carbon-doped c-BN (F-43m) (C on 1.56% of N sites, 1.3×10²¹ C atoms per cm³), regular array of uncharged dopant atoms, r2SCAN-optimized cell of the undoped host, site point group 3m, spin-orbit effects omitted by HSE06 on r²SCAN geometries (remark: not checked against measurements; another form is close in energy, and other methods may prefer it) → carbon character of the conduction band edge 0.5 %, minority-spin CBM minus majority-spin CBM 0.008 eV